amorphous In-Ga-Zn-O (In:Ga:Zn = 1:4:1), O atom (bonded to 1 In, 1 Ga and 1 Zn; 3.71 Å from the defect) at interstitial H (charge -1; as a hydroxyl; nearest metals Ga at 2.5 Å, Ga at 2.7 Å, In at 2.7 Å, In at 2.7 Å and Zn at 2.8 Å) / r²SCAN (remark: such values missed their lab check; a learned potential made the glass; metals trap two of the electrons, and in HSE06 such forms are almost never as stable as charge +1; includes a lasting rearrangement of the glass) / C_Q(¹⁷O): 5.00 MHz / EFG asymmetry parameter η: 0.28
polar orthorhombic (Pca21) Hf0.5Zr0.5O2 with Mg on 3.12% of the cation sites and Ta on 6.25% of the cation sites, stress-free, one quasi-random Zr15Hf14Ta2MgO64 cell, single domain, axis 1 the long one and 3 along the polarization as counted from fluorite / DFT-LDA (remark: not checked against measurements) / piezoelectric strain coefficient d$_{33}$: -3.0 pm/V / piezoelectric strain coefficient d$_{31}$: -1.5 pm/V / piezoelectric strain coefficient d$_{32}$: -2.2 pm/V / piezoelectric strain coefficient d$_{15}$: -1.9 pm/V / piezoelectric strain coefficient d$_{24}$: 8.4 pm/V / substrate-clamped piezoelectric response d33,f along c: -4.21 pm/V